First-principles data

BEEF-vdW gives K2SrCdNiS4 in Cm (remark: doubtful: it includes the strain energy of another functional's geometry) an energy of mixing from K2SrCd2S4 and K2SrNi2S4 in the C2/m structure of 41.65 meV/atom.